DFT results

## (0001) face of alpha-quartz SiO<sub>2</sub> bearing 9.7 geminal silanols per square nanometer, etch step (*O)2SiF2 + ClF3(g) → (*O)SiF3 + *OClF2 (ClF3 breaking the Si-O back bond), 1.44 nm² cell
rev-vdW-DF2//r²SCAN+rVV10 results
remark: not checked against measurements
E<sub>ads</sub> = E(surface + reactant) − E(surface) − E(reactant): -0.61 eV
ΔE<sub>rxn</sub> from isolated reactants to product: 0.46 eV